Simulation summary

tetragonal YC2 (I4/mmm)
functional: r2SCAN with spin–orbit coupling
remark: not checked against measurements
ballistic conductance per area (across the (001) plane): 0.820 ×10¹⁵ S/m²
ballistic conductance per area (across the (100) plane): 0.656 ×10¹⁵ S/m²
ballistic conductance per area (across the (110) plane): 0.604 ×10¹⁵ S/m²
ballistic conductance per area (across the (101) plane): 0.707 ×10¹⁵ S/m²
ballistic conductance per area (across the (111) plane): 0.646 ×10¹⁵ S/m²
ballistic conductance per area (mean over all planes): 0.702 ×10¹⁵ S/m²

Ti2Ag (I4/mmm, #139), geometry optimized at the r²SCAN level
functional: HSE06
ballistic conductance per area (across the (001) plane): 0.562 ×10¹⁵ S/m²
ballistic conductance per area (across the (100) plane): 0.406 ×10¹⁵ S/m²
ballistic conductance per area (across the (110) plane): 0.430 ×10¹⁵ S/m²
ballistic conductance per area (across the (101) plane): 0.420 ×10¹⁵ S/m²
ballistic conductance per area (across the (111) plane): 0.443 ×10¹⁵ S/m²

BaPtCd2 (Cmcm, #63), r²SCAN geometry, a < c < b setting
functional: HSE06
ballistic conductance per area (across the (111) plane): 0.434 ×10¹⁵ S/m²

SrHg (Pm-3m, #221), geometry optimized at the r²SCAN level
functional: r2SCAN with spin–orbit coupling
ballistic conductance per area (across the (001) plane): 0.410 ×10¹⁵ S/m²
ballistic conductance per area (across the (110) plane): 0.455 ×10¹⁵ S/m²
ballistic conductance per area (across the (111) plane): 0.481 ×10¹⁵ S/m²

alpha-NaHg, structure optimized with r2SCAN, axes chosen so that b > a > c
functional: PBEsol
ballistic conductance per area (across the (001) plane): 0.485 ×10¹⁵ S/m²
ballistic conductance per area (across the (100) plane): 0.449 ×10¹⁵ S/m²
ballistic conductance per area (across the (010) plane): 0.284 ×10¹⁵ S/m²
ballistic conductance per area (across the (110) plane): 0.416 ×10¹⁵ S/m²
ballistic conductance per area (across the (101) plane): 0.497 ×10¹⁵ S/m²
ballistic conductance per area (across the (011) plane): 0.458 ×10¹⁵ S/m²

V2Al5Ge5 (Cmcm, #63), r²SCAN geometry, a < c < b setting
functional: LAK
ballistic conductance per area (across the (001) plane): 0.277 ×10¹⁵ S/m²
ballistic conductance per area (across the (100) plane): 0.203 ×10¹⁵ S/m²
ballistic conductance per area (across the (010) plane): 0.253 ×10¹⁵ S/m²
ballistic conductance per area (across the (110) plane): 0.219 ×10¹⁵ S/m²
ballistic conductance per area (across the (101) plane): 0.226 ×10¹⁵ S/m²
ballistic conductance per area (across the (011) plane): 0.274 ×10¹⁵ S/m²

L12 Pt3Ag (Pm-3m), r2SCAN structure
functional: LAK
ballistic conductance per area (across the (001) plane): 1.05 ×10¹⁵ S/m²
ballistic conductance per area (across the (110) plane): 1.05 ×10¹⁵ S/m²
ballistic conductance per area (across the (111) plane): 1.03 ×10¹⁵ S/m²

SrAl2H2 (P-3m1, #164), geometry optimized at the r²SCAN level
functional: r2SCAN
ballistic conductance per area (across the (0001) plane): 0.0484 ×10¹⁵ S/m²
ballistic conductance per area (across the (10-10) plane): 0.0592 ×10¹⁵ S/m²
ballistic conductance per area (across the (11-20) plane): 0.0591 ×10¹⁵ S/m²
ballistic conductance per area (across the (10-11) plane): 0.0554 ×10¹⁵ S/m²

V3GeC (Cmcm, #63), r²SCAN geometry, a < c < b setting
functional: HSE06
ballistic conductance per area (across the (111) plane): 0.421 ×10¹⁵ S/m²

LaPdPb (P-62m, #189), geometry optimized at the r²SCAN level
functional: r2SCAN
ballistic conductance per area (across the (0001) plane): 0.233 ×10¹⁵ S/m²
ballistic conductance per area (across the (10-10) plane): 0.130 ×10¹⁵ S/m²
ballistic conductance per area (across the (11-20) plane): 0.130 ×10¹⁵ S/m²
ballistic conductance per area (across the (10-11) plane): 0.224 ×10¹⁵ S/m²

Ba (Cmcm, #63), r²SCAN geometry, a < c < b setting
functional: HSE06
remark: the structure isn't fully relaxed; the lattice has imaginary phonons at 295 K in one or more functionals
ballistic conductance per area (across the (001) plane): 0.208 ×10¹⁵ S/m²
ballistic conductance per area (across the (100) plane): 0.201 ×10¹⁵ S/m²
ballistic conductance per area (across the (010) plane): 0.185 ×10¹⁵ S/m²
ballistic conductance per area (across the (110) plane): 0.197 ×10¹⁵ S/m²
ballistic conductance per area (across the (101) plane): 0.207 ×10¹⁵ S/m²
ballistic conductance per area (across the (011) plane): 0.212 ×10¹⁵ S/m²

Zr2SbP (P63/mmc, #194), geometry optimized at the r²SCAN level
functional: r2SCAN with spin–orbit coupling
ballistic conductance per area (across the (0001) plane): 0.149 ×10¹⁵ S/m²
ballistic conductance per area (across the (10-10) plane): 0.194 ×10¹⁵ S/m²
ballistic conductance per area (across the (11-20) plane): 0.199 ×10¹⁵ S/m²
ballistic conductance per area (across the (10-11) plane): 0.194 ×10¹⁵ S/m²

SrNiGe (Pnma, #62), r2SCAN-optimized geometry with lattice parameters b < a < c
functional: r2SCAN
ballistic conductance per area (across the (001) plane): 0.295 ×10¹⁵ S/m²
ballistic conductance per area (across the (100) plane): 0.199 ×10¹⁵ S/m²
ballistic conductance per area (across the (010) plane): 0.319 ×10¹⁵ S/m²
ballistic conductance per area (across the (110) plane): 0.301 ×10¹⁵ S/m²
ballistic conductance per area (across the (101) plane): 0.202 ×10¹⁵ S/m²
ballistic conductance per area (across the (011) plane): 0.342 ×10¹⁵ S/m²

rock salt YSe (Fm-3m, #225), geometry optimized at the r²SCAN level
functional: LAK
remark: the lattice has imaginary phonons at 295 K in one or more functionals
ballistic conductance per area (across the (001) plane): 0.652 ×10¹⁵ S/m²
ballistic conductance per area (across the (110) plane): 0.714 ×10¹⁵ S/m²
ballistic conductance per area (across the (111) plane): 0.736 ×10¹⁵ S/m²

Li2Pt (P6/mmm, #191)
functional: r2SCAN
remark: not checked against measurements; the lattice has imaginary phonons at 295 K in one or more functionals
ballistic conductance per area (across the (0001) plane): 0.872 ×10¹⁵ S/m²
ballistic conductance per area (across the (10-10) plane): 0.326 ×10¹⁵ S/m²
ballistic conductance per area (across the (11-20) plane): 0.317 ×10¹⁵ S/m²
ballistic conductance per area (across the (10-11) plane): 0.725 ×10¹⁵ S/m²
ballistic conductance per area (mean over all planes): 0.563 ×10¹⁵ S/m²

CaNi2P2 (I4/mmm), r2SCAN structure
functional: r2SCAN
ballistic conductance per area (across the (001) plane): 0.666 ×10¹⁵ S/m²
ballistic conductance per area (across the (100) plane): 0.573 ×10¹⁵ S/m²
ballistic conductance per area (across the (110) plane): 0.570 ×10¹⁵ S/m²
ballistic conductance per area (across the (101) plane): 0.593 ×10¹⁵ S/m²
ballistic conductance per area (across the (111) plane): 0.575 ×10¹⁵ S/m²